MACE-MPA-0+D3(BJ) (machine-learned potential) predicts that Ba2GaTaN4 (space group P4mm, tetragonal) (remark: without LO-TO splitting) has a top optical phonon of 729 cm-1.